At the r2SCAN meta-GGA level, Y$_{4}$V$_{5}$Ni$_{3}$ (space group R-3m) shows a formation energy from the elements of 0.03 eV per atom.
According to r2SCAN meta-GGA, TaMoO$_{4}$ (space group Cmmm) has a formation energy from the elements of -2.52 eV per atom.